1. GaRh2Nb2Sb (I-42d): r2SCAN largest longitudinal piezoelectric stress constant 0.53 C/m2, longitudinal piezoelectric d constant maximised over direction 3.3 pC/N, maximum shear piezoelectric charge constant 6.0 pC/N, magnitude of d_h 0.0 pC/N, maximum longitudinal g coefficient 11.8 mV m/N, maximum thickness-mode electromechanical coupling coefficient k_t² 0.4 %
2. BiLi5O5 (C2/m): HSE06 high-frequency relative permittivity 3.38, index of refraction 1.84, birefringence Δn 0.073, normal-incidence reflectance below the band gap 0.087, high-frequency polarizability α_∞ 12.2 Å³ per formula unit